DFT results

## HgNO3 in P21, element: N, hole: whole
r2SCAN, with a whole hole results
position of the first maximum in the first derivative of the full-core-hole N K-edge XAS spectrum: 404.6 eV
N K-edge first-peak energy with a full core hole: 405.0 eV
cross-section σ at the first nitrogen K-edge NEXAFS peak with a full 1s hole: 6.234 Mb
N K-edge XAS energy at maximum intensity, E_max (FCH): 405.0 eV